At the GGA-PBEsol level, tetragonal PbTiO3 in P4mm (+2.4% biaxial strain in the (001) plane, other dimensions held) shows a static relative permittivity of 127.9. In experiments on unstrained PbTiO3 (P4mm), the static permittivity is 200 (ceramic, approximate). According to GGA-PBE, hexagonal lanthanum oxide (uniaxial strain ε = +2% along [0001]) has a static relative permittivity of 32.4. When unstrained La2O3 (hexagonal, P-3m1) is measured, the static permittivity is 30. According to GGA-PBE, 2H-CuScO2 in P63/mmc (-1.6% (0001) biaxial strain) has a static relative permittivity of 13.4. According to GGA-PBEsol, alpha-cadmium indium selenide (uniaxially strained by -3.6% along [100], zero transverse strain) (remark: doubtful) has a static relative permittivity of 11.8. At the GGA-PBE level, K3PS2Se2 in Fmm2 shows a static relative permittivity of 8.0. At the r2SCAN+D4 level, GaP in R-3m (+2% biaxial strain in the (11-20) plane) shows a static relative permittivity of 12.5. As measured, unstrained GaP (cubic, F-43m) has a static permittivity of 11.11. At the GGA-PBEsol level, ScInAl2N4 (scandium indium aluminum nitride) in P3m1 (-2% (10-10) biaxial strain) shows a static relative permittivity of 11.2. According to GGA-PBEsol, InAlP2 (indium aluminum phosphide) in Pmc21 has a static relative permittivity of 11.9. According to GGA-PBEsol, wurtzite gallium nitride in P63mc (+2% (0001) biaxial strain) has a static relative permittivity of 11.0. As measured, unstrained GaN (wurtzite, P63mc) has a static permittivity of 10. According to GGA-PBEsol, Ca2ZnN2 (calcium zinc nitride) in I4/mmm (remark: doubtful) has a static relative permittivity of 15.5. According to GGA-PBE, Al2O3 in R-3 (-3% biaxial strain in the (0001) plane) has a static relative permittivity of 8.8. Measurements on unstrained Al2O3 (phase not stated) find a static permittivity of 9.4 (ceramic, 293 K). At the GGA-PBEsol level, MgCdZn2S4 (magnesium cadmium zinc sulfide) in P3m1 (uniaxial strain ε = +1.5% along [0001]) shows a static relative permittivity of 8.8.